r2SCAN+rVV10 predicts that a slab of AlN(0001) passivated with OH on ¾ of its uppermost Al atoms and H2O on the remaining ¼, at an added HCl coverage of 8.0 per nm² (1.00 nm² surface cell) (remark: a rebuilt layer, which a real surface needn't reach; the polar slab has an unscreened field; the starting surface has a lower form) has a mean Bader charge before the modification, lifted surface O bonded to 1 H of the added atoms of -1.42 e and a mean Bader charge after the modification, lifted surface O bonded to 1 H of the added atoms of -1.28 e. r2SCAN with semicore states gives an In atom (bonded to 6 O at 2.13 to 2.25 Å) (the lower in coupling of 2 such) in amorphous In-Ga oxide (In:Ga = 2:1) (defect-free, quenched sample 4) (remark: such values missed their lab check, which had only other elements; a learned potential made the glass) a ¹¹⁵In quadrupolar coupling constant C_Q of -61 MHz. HSE06 ΔSCF on r2SCAN geometries predicts that H at an interstitial site neighboring Hf-site Sc in HZO (No. 7) (polar orthorhombic phase, Hf and Zr in alternate (001) planes, charge -2, atom: Hf with 1 H at 2.00 Å and 7 O at 2.07 to 2.43 Å, 2.0 Å from the defect) (remark: such values missed their lab check, which had only other elements; the frozen core may make Hf's shifts 10 to 20% too large) has a Hf 4f core-electron binding energy shift (ΔCEBE) relative to the pristine lattice of -0.45 eV. hybrid DFT (HSE06) gives a Si vacancy near the interface of pseudomorphic Si0.5Ge0.5 on Si(001) (2.0 Å into the Si from interface 1, at a site bonded to 4 Si) (remark: one site in one model; a nearby site is lower; a lower state of another sort isn't counted; this method missed its lab check) a defect transition level (0/-1) above E_V of Si0.5Ge0.5 of 0.27 eV, a CTL (0/-1) depth below the Si0.5Ge0.5 CBM of 0.46 eV, an ε(0/-1) − E_VBM, Si of 0.78 eV, a thermodynamic transition level (0/-1), energy below the conduction band minimum of Si of 0.34 eV, a defect transition level (-1/-2) above E_V of Si0.5Ge0.5 of 0.34 eV and a CTL (-1/-2) depth below the Si0.5Ge0.5 CBM of 0.40 eV. LAK on r2SCAN geometries predicts that an O atom (bonded to 2 In and 2 Ga at 1.94 to 2.35 Å) in amorphous mixed oxide of indium, gallium and zinc in the atomic proportions 1:2:1 (pristine, quenched model 6) (remark: such values missed their lab check; a learned potential made the glass) has a C_Q(¹⁷O) of 2.38 MHz. DFT (r2SCAN) gives Mg substituted for W at the (211) twin boundary of C11b-type WSi2 (solute at the most compressed W site of the GB, 1 atom per 0.85 nm²) (remark: not checked against measurements) a segregation energy relative to a substitutional site in bulk WSi2 (negative = favorable segregation) of -0.51 eV. HSE06 on r2SCAN geometries gives a Zn atom (neighbours O at 1.92, 1.95 and 2.16 Å; H at 1.58 Å; nearest metal Ga at 2.84 Å; 1.58 Å from the defect) at an O vacancy holding one H (charge -1; as H on metal; the missing O was bonded to 2 Ga and 1 Zn; nearest metals Ga at 1.5 Å, Ga at 1.5 Å, Zn at 2.0 Å, Zn at 3.8 Å and In at 3.8 Å) in amorphous form of InGaZnO4 (remark: such values missed their lab check; a learned potential made the glass; metals trap two of the electrons, and in HSE06 such forms are almost never as stable as charge +1) a zinc-67 quadrupolar coupling C_Q of 35.6 MHz and an asymmetry parameter of the nuclear quadrupole interaction of 0.42. hybrid DFT (HSE06) gives Sb on Ge's site next to a vacancy of Ge in diamond-cubic Ge (Fd-3m) (at the measured lattice, charge -1, spin 1, about C3v symmetry) (remark: the ground state is unsure; probably depends on the cell's size) a spin population summed over all Ge atoms of 1.99 electrons and a spin population summed over all Sb atoms of 0.01 electrons. HSE06 ΔSCF predicts that a Si atom (bonded to 4 O at 1.58 to 1.78 Å; 2.6 Å from the defect's centre; 4.9 Å into the amorphous SiO2 from the interface) at an O vacancy (charge +2; 3.0 Å into the amorphous SiO2 from the interface) in a stack of o-phase Hf0.5Zr0.5O2(100) on an amorphous SiO2 layer (remark: atoms' shifts narrowly missed their lab check; one small model of the interface; the alloy is an ordered stand-in; the frozen core made Si's shifts 12% too large in test molecules) has a Si 2p chemical shift from the average binding energy in the bulk-like region of the amorphous SiO2 in the absence of the defect of 2.05 eV. PBEsol on r2SCAN geometries predicts that La migration by the vacancy mechanism in RuSi (Pm-3m) (on Si's site, paired with a vacancy of Si) (remark: not checked against measurements; activation energies built on it missed their lab check) has a 3D migration barrier of 1.64 eV and a highest saddle-point energy for solute jumps, relative to the most stable solute–vacancy pair of 0.94 eV. r2SCAN with HSE06 band edges predicts that C-site Cr in orthorhombic silicon carbodiimide nitride (No. 41) (remark: this method missed its lab check on levels) has a zero-phonon transition energy for hole capture by the q = -1 defect of 3.67 eV, a relaxation energy E_rel (hole capture, initial charge -1) of 1.83 eV, an average vibrational quantum for hole capture by a center of charge -1 of 68 meV, a lower-bound estimate of the Huang–Rhys parameter S for hole trapping in charge state -1 of 26.8, a classical nonradiative hole-trapping barrier (defect charge -1 before capture) of 0.46 eV and a photoluminescence linewidth at 300 K for recombination of a valence-band hole with the defect in charge state -1 of 0.89 eV. DFT (PBEsol) predicts that the band of the symmetric Rh-Si stretch of SiH bonded to three Rh (one mode per cell) at the reacting site after the step SiH2Cl* → SiH2* + Cl* (earlier: SiH2Cl2 dissociates at its bond to Cl) on bare Rh(111) (1.0 nm² cell) (remark: not checked against measurements; the product may have lower forms) has a per-cell infrared absorption intensity for light polarized normal to the surface of 2.3 km/mol. hybrid DFT (HSE06) gives N on O's site with added H near the interface of amorphous Al2O3 on amorphous In3GaZn2O8 (0.1 Å into the amorphous In3GaZn2O8 from interface 1) (remark: one site in one model; the passivant doesn't stay bonded at the defect; its depth differs with its charge) a M_tot (spin) for charge state +6 of 0.00 μB. rev-vdW-DF2 gives H2O adsorbed on Ir(211) precovered with 12.8 F per nm² (1.09 nm² cell) (remark: the layer rearranges into a higher form than its reference, and a lower one may exist) a net Bader charge of the adsorbate of 0.22 e, a work-function difference between the surface with and without the adsorbate of 0.18 eV and a highest-frequency harmonic mode of the adsorbate of 3152 1/cm. PBEsol on r2SCAN geometries predicts that vacancy-assisted Cd migration in orthorhombic zirconium disilicide (No. 63) (on Si's site, paired with a Si vacancy, axes c < a < b) (remark: the same calculation in r2SCAN missed its lab check) has an extrinsic diffusion activation energy (fixed vacancy concentration) of 1.26 eV. RPBE//rev-vdW-DF2 predicts that NiCl2* + Zn* → NiCl* + ZnCl* on Ni(111) (remark: close to its periodic image, so may depend on the cell's size) has an activation energy relative to the separately adsorbed reactants of 0.41 eV.